DFT results

At the RPBE//rev-vdW-DF2 level, the decomposition of surface-bound HCOOH to surface-bound HCOO and hydrogen adatom on Mo(110) shows a forward barrier E<sub>a</sub>,fwd, referenced to the adsorbed reactant of 0.60 eV and a transition-state energy referenced to the vapor-phase reactant of -0.07 eV. At the optB88-vdW//rev-vdW-DF2 level, the decomposition of surface-bound CCO to surface-bound C2 and oxygen adatom on Rh(111) (remark: the same calculation in rev-vdW-DF2 missed its lab check) shows a forward barrier E<sub>a</sub>,fwd, referenced to the adsorbed reactant of 2.77 eV. At the rev-vdW-DF2 level, the reaction Ru(chd)(CO)3* → Ru(cyclo[CH2CHCHCHCHCH])(CO)3* + H* on Ru(0001) precovered with 5.0 O per nm² (1.59 nm² cell, chd: 1,3-cyclohexadiene) (remark: this method missed its lab check on clean surfaces' barriers; the barrier may be too high, as the path starts above the reactants' lowest state) shows a forward barrier E<sub>a</sub>,fwd, referenced to the adsorbed reactant of 1.14 eV and a transition-state energy referenced to the vapor-phase reactant of -1.86 eV. According to rev-vdW-DF2, COOH* dissociation into CO* and OH* on the Al/Sc-terminated Al<sub>3</sub>Sc(111) surface (remark: this method missed its lab check) has a forward barrier E<sub>a</sub>,fwd, referenced to the adsorbed reactant of 0.52 eV. According to optB88-vdW//rev-vdW-DF2, the decomposition of adsorbed MoOCl<sub>2</sub> to adsorbed MoCl<sub>2</sub> and adsorbed O on the silicon-terminated (10-11) face of hexagonal MoSi<sub>2</sub> (remark: the same calculation in rev-vdW-DF2 missed its lab check) has a forward barrier E<sub>a</sub>,fwd, referenced to the adsorbed reactant of 1.24 eV. According to r²SCAN+rVV10//rev-vdW-DF2, Ta(CH<sub>3</sub>O)<sub>2</sub>(NH<sub>3</sub>)* → Ta(CH<sub>3</sub>O)<sub>2</sub>* + NH<sub>3</sub>* on TaN(10-11) (ε phase, N-term.) (remark: the same calculation in rev-vdW-DF2 missed its lab check; the barrier may be too low, as DFT didn't follow the whole path) has a forward barrier E<sub>a</sub>,fwd, referenced to the adsorbed reactant of 0.45 eV. According to r²SCAN+rVV10//rev-vdW-DF2, Mo(OH)Cl<sub>4</sub>* → MoOCl<sub>4</sub>* + H* on the Si-terminated Mo<sub>3</sub>Si(110) surface (remark: the same calculation in rev-vdW-DF2 missed its lab check) has a forward barrier E<sub>a</sub>,fwd, referenced to the adsorbed reactant of 1.26 eV. According to r²SCAN+rVV10//rev-vdW-DF2, the reaction chain-C6* → 2 CCC* on Al-terminated θ-CuAl2(001) (chain-C6: a chain of bare carbon atoms) (remark: the same calculation in rev-vdW-DF2 missed its lab check; a much lower path may exist) has a forward barrier E<sub>a</sub>,fwd, referenced to the adsorbed reactant of 1.67 eV. According to rev-vdW-DF2, the reaction Ti(CH3CH(CH3)O)(NH3)* → Ti(CH3CH(CH3)O)* + NH3* on N/Ti-terminated TiN(100) (remark: this method missed its lab check) has a forward barrier E<sub>a</sub>,fwd, referenced to the adsorbed reactant of 0.73 eV. At the r²SCAN+rVV10//rev-vdW-DF2 level, the reaction Al(N(CH3)2)(Cp)* → Al(Cp)* + N(CH3)2* on Al-terminated RuAl(100) (remark: the same calculation in rev-vdW-DF2 missed its lab check) shows a forward barrier E<sub>a</sub>,fwd, referenced to the adsorbed reactant of 1.35 eV. At the r²SCAN+rVV10//rev-vdW-DF2 level, the elementary step CH<sub>3</sub>C(CH<sub>2</sub>)NCHC* → CH<sub>2</sub>C(CH<sub>2</sub>)NCHC* + H* on the Ni-terminated (100) surface of δ-Ni<sub>2</sub>Si (axes b < a < c) (remark: the same calculation in rev-vdW-DF2 missed its lab check; the surface itself rearranges) shows a forward barrier E<sub>a</sub>,fwd, referenced to the adsorbed reactant of 0.87 eV. At the r²SCAN+rVV10//rev-vdW-DF2 level, the surface reaction NiI* ⟶ Ni* + I* on the Ni/Si-terminated NiSi(111) slab (remark: the same calculation in rev-vdW-DF2 missed its lab check) shows a forward barrier E<sub>a</sub>,fwd, referenced to the adsorbed reactant of 0.49 eV. At the RPBE//rev-vdW-DF2 level, the reaction SiH3* → SiH2* + H* on Cu(111) shows a forward barrier E<sub>a</sub>,fwd, referenced to the adsorbed reactant of 0.50 eV. At the rev-vdW-DF2 level, the reaction MoO(NH3)Cl* → MoO(NH2)Cl* + H* on Mo/N-terminated β-Mo2N(001) (remark: this method missed its lab check) shows a forward barrier E<sub>a</sub>,fwd, referenced to the adsorbed reactant of 1.12 eV. At the RPBE//rev-vdW-DF2 level, SiBr<sub>2</sub>Cl* → SiBr<sub>2</sub>* + Cl* on the Si-terminated TaSi<sub>2</sub>(10-12) surface shows a forward barrier E<sub>a</sub>,fwd, referenced to the adsorbed reactant of 0.04 eV. According to optB88-vdW//rev-vdW-DF2, the reaction CHOH* → COH* + H* on Si-terminated MnP-type RhSi(011) (axes b < a < c) (remark: the same calculation in rev-vdW-DF2 missed its lab check) has a forward barrier E<sub>a</sub>,fwd, referenced to the adsorbed reactant of 1.48 eV. According to RPBE//rev-vdW-DF2, the CH<sub>2</sub>CCHC* → CH<sub>2</sub>C* + CHC* reaction on silicon-terminated PtSi(011) (axes b < a < c) has a forward barrier E<sub>a</sub>,fwd, referenced to the adsorbed reactant of 1.68 eV. According to optB88-vdW//rev-vdW-DF2, the elementary step COOH* + * → CO* + OH* on Ni(111) (remark: the same calculation in rev-vdW-DF2 missed its lab check) has a forward barrier E<sub>a</sub>,fwd, referenced to the adsorbed reactant of 0.40 eV. At the RPBE//rev-vdW-DF2 level, the reaction AlH2(Cp)* → AlH(Cp)* + H* on Al-terminated γ-TiAl(110) (remark: a bond is so stretched that an adsorbate may be little more than its pieces; the saddle has no imaginary mode on a rigid slab; the path may not begin at the reactant's pose) shows a forward barrier E<sub>a</sub>,fwd, referenced to the adsorbed reactant of 0.23 eV. At the rev-vdW-DF2 level, the reaction Ti(N(CH3)2)4* → Ti(N(CH3)2)3* + N(CH3)2* on Si-terminated C54-TiSi2(111) precovered with 17.6 Ti per nm² (1.82 nm² cell) (remark: this method missed its lab check on clean surfaces' barriers; the program warned about an electronic state; the barrier may be too high, as the path starts above the reactants' lowest state) shows a forward barrier E<sub>a</sub>,fwd, referenced to the adsorbed reactant of 0.31 eV. At the r²SCAN+rVV10//rev-vdW-DF2 level, the reaction Ir(EtCp)(cod)* → Ir(cod)* + (EtCp)* on Ir(211) (cod: 1,5-cyclooctadiene) (remark: the same calculation in rev-vdW-DF2 missed its lab check) shows a forward barrier E<sub>a</sub>,fwd, referenced to the adsorbed reactant of 0.57 eV and a transition-state energy referenced to the vapor-phase reactant of -4.58 eV. At the RPBE//rev-vdW-DF2 level, the reaction CHCHC* → CCHC* + H* on Al-terminated Al3Ti(110) shows a forward barrier E<sub>a</sub>,fwd, referenced to the adsorbed reactant of 1.18 eV. At the rev-vdW-DF2 level, AlFI<sub>2</sub>* → AlI<sub>2</sub>* + F* on the Al-terminated Al<sub>3</sub>Ta(110) surface (remark: this method missed its lab check) shows a forward barrier E<sub>a</sub>,fwd, referenced to the adsorbed reactant of 0.66 eV and a transition-state energy referenced to the vapor-phase reactant of -1.99 eV. According to RPBE//rev-vdW-DF2, the reaction acac* → CH3CCHC(CH3)O* + O* on Si-terminated CoSi2(111) (acac: acetylacetonate) has a forward barrier E<sub>a</sub>,fwd, referenced to the adsorbed reactant of 0.72 eV.